DFT results

- Cs3NaPu2Br9 in P-3m1: r2SCAN+U plasma energy 0.27 eV, rms Fermi velocity ⟨v_F²⟩^(1/2) 0.52 ×10⁵ m/s, interconnect figure of merit ρλ 367 ×10⁻¹⁶ Ω m², minimum unscreened plasma frequency 0.10 eV, Drude plasma energy (maximum over directions) 0.33 eV, ρ × λ (best axis) 260 ×10⁻¹⁶ Ω m²
- orthorhombic Sr2CuAu2 intermetallic in Immm, orthorhombic: r²SCAN plasma energy 4.61 eV, rms Fermi velocity ⟨v_F²⟩^(1/2) 6.75 ×10⁵ m/s, interconnect figure of merit ρλ 16.6 ×10⁻¹⁶ Ω m², minimum unscreened plasma frequency 3.60 eV, Drude plasma energy (maximum over directions) 5.41 eV, ρ × λ (best axis) 12.2 ×10⁻¹⁶ Ω m²
- monoclinic dicobalt phosphide (Co2P) in Pm, monoclinic: r²SCAN plasma energy 0.62 eV, rms Fermi velocity ⟨v_F²⟩^(1/2) 0.97 ×10⁵ m/s, interconnect figure of merit ρλ 143 ×10⁻¹⁶ Ω m², minimum unscreened plasma frequency 0.54 eV, Drude plasma energy (maximum over directions) 0.75 eV, ρ × λ (best axis) 103 ×10⁻¹⁶ Ω m²
- Co2TeSe3 in C2/m: r2SCAN+rVV10 plasma energy 3.39 eV, rms Fermi velocity ⟨v_F²⟩^(1/2) 4.24 ×10⁵ m/s, interconnect figure of merit ρλ 19.4 ×10⁻¹⁶ Ω m², minimum unscreened plasma frequency 2.33 eV, Drude plasma energy (maximum over directions) 4.32 eV, ρ × λ (best axis) 11.6 ×10⁻¹⁶ Ω m²
- trigonal Mg6Pd10Ag intermetallic in P-31m, trigonal: r²SCAN plasma energy 4.98 eV, rms Fermi velocity ⟨v_F²⟩^(1/2) 8.14 ×10⁵ m/s, interconnect figure of merit ρλ 16.7 ×10⁻¹⁶ Ω m², minimum unscreened plasma frequency 4.55 eV, Drude plasma energy (maximum over directions) 5.19 eV, ρ × λ (best axis) 15.6 ×10⁻¹⁶ Ω m²
- tetragonal VRh6Al intermetallic in P4/mmm, tetragonal: r²SCAN plasma energy 4.65 eV, rms Fermi velocity ⟨v_F²⟩^(1/2) 4.04 ×10⁵ m/s, interconnect figure of merit ρλ 10.1 ×10⁻¹⁶ Ω m², minimum unscreened plasma frequency 4.54 eV, Drude plasma energy (maximum over directions) 4.88 eV, ρ × λ (best axis) 8.94 ×10⁻¹⁶ Ω m²
- orthorhombic PdRhTe (palladium rhodium telluride) in Pnma, orthorhombic: r²SCAN plasma energy 3.88 eV, rms Fermi velocity ⟨v_F²⟩^(1/2) 4.48 ×10⁵ m/s, interconnect figure of merit ρλ 15.6 ×10⁻¹⁶ Ω m², minimum unscreened plasma frequency 3.32 eV, Drude plasma energy (maximum over directions) 4.20 eV, ρ × λ (best axis) 13.8 ×10⁻¹⁶ Ω m²
- hexagonal HfTaAlC (hafnium tantalum aluminum carbide) in P-6m2, hexagonal: r²SCAN plasma energy 3.55 eV, rms Fermi velocity ⟨v_F²⟩^(1/2) 4.66 ×10⁵ m/s, interconnect figure of merit ρλ 20.3 ×10⁻¹⁶ Ω m², minimum unscreened plasma frequency 3.06 eV, Drude plasma energy (maximum over directions) 3.76 eV, ρ × λ (best axis) 19.9 ×10⁻¹⁶ Ω m²
- triclinic Rh3PtSn intermetallic in P-1, triclinic: r²SCAN plasma energy 3.35 eV, rms Fermi velocity ⟨v_F²⟩^(1/2) 2.64 ×10⁵ m/s, interconnect figure of merit ρλ 12.7 ×10⁻¹⁶ Ω m², minimum unscreened plasma frequency 3.00 eV, Drude plasma energy (maximum over directions) 3.67 eV, ρ × λ (best axis) 11.2 ×10⁻¹⁶ Ω m²
- Ba2Au3As in Fmmm: r²SCAN plasma energy 2.69 eV, rms Fermi velocity ⟨v_F²⟩^(1/2) 4.91 ×10⁵ m/s, interconnect figure of merit ρλ 40.2 ×10⁻¹⁶ Ω m², minimum unscreened plasma frequency 1.13 eV, Drude plasma energy (maximum over directions) 3.21 eV, ρ × λ (best axis) 28.6 ×10⁻¹⁶ Ω m²
- Ba3ZnSn3 in C2/m: r²SCAN plasma energy 0.97 eV, rms Fermi velocity ⟨v_F²⟩^(1/2) 3.26 ×10⁵ m/s, interconnect figure of merit ρλ 180 ×10⁻¹⁶ Ω m², minimum unscreened plasma frequency 0.71 eV, Drude plasma energy (maximum over directions) 1.25 eV, ρ × λ (best axis) 117 ×10⁻¹⁶ Ω m²
- FePd9Ga2 in P4/mmm: r²SCAN plasma energy 3.12 eV, rms Fermi velocity ⟨v_F²⟩^(1/2) 2.74 ×10⁵ m/s, interconnect figure of merit ρλ 16.2 ×10⁻¹⁶ Ω m², minimum unscreened plasma frequency 2.31 eV, Drude plasma energy (maximum over directions) 3.46 eV, ρ × λ (best axis) 13.4 ×10⁻¹⁶ Ω m²
- monoclinic C3Nb2S3Zr4 in C2/c, monoclinic: r²SCAN plasma energy 3.85 eV, rms Fermi velocity ⟨v_F²⟩^(1/2) 4.73 ×10⁵ m/s, interconnect figure of merit ρλ 17.0 ×10⁻¹⁶ Ω m², minimum unscreened plasma frequency 2.16 eV, Drude plasma energy (maximum over directions) 4.54 eV, ρ × λ (best axis) 12.5 ×10⁻¹⁶ Ω m²
- tetragonal TiPd6Al intermetallic in P4/mmm, tetragonal: r²SCAN plasma energy 3.26 eV, rms Fermi velocity ⟨v_F²⟩^(1/2) 3.73 ×10⁵ m/s, interconnect figure of merit ρλ 20.4 ×10⁻¹⁶ Ω m², minimum unscreened plasma frequency 2.76 eV, Drude plasma energy (maximum over directions) 3.48 eV, ρ × λ (best axis) 19.0 ×10⁻¹⁶ Ω m²
- orthorhombic Pt2ZrAl intermetallic in Pnma, orthorhombic: r²SCAN plasma energy 1.91 eV, rms Fermi velocity ⟨v_F²⟩^(1/2) 2.67 ×10⁵ m/s, interconnect figure of merit ρλ 39.2 ×10⁻¹⁶ Ω m², minimum unscreened plasma frequency 1.70 eV, Drude plasma energy (maximum over directions) 2.05 eV, ρ × λ (best axis) 35.9 ×10⁻¹⁶ Ω m²
- BaLa2CuS4 in Cmcm: r2SCAN+rVV10 plasma energy 2.11 eV, rms Fermi velocity ⟨v_F²⟩^(1/2) 4.23 ×10⁵ m/s, interconnect figure of merit ρλ 53.2 ×10⁻¹⁶ Ω m², minimum unscreened plasma frequency 1.19 eV, Drude plasma energy (maximum over directions) 3.22 eV, ρ × λ (best axis) 26.1 ×10⁻¹⁶ Ω m²